BaRh<sub>4</sub>Al<sub>2</sub>P<sub>2</sub>(001) in I4/mmm
functional: DFT (r2SCAN)
surface energy: 0.73 J/m²

BaIr<sub>3</sub>B<sub>2</sub>(10-11) in P6/mmm
functional: DFT-PBE
surface energy: 1.17 J/m²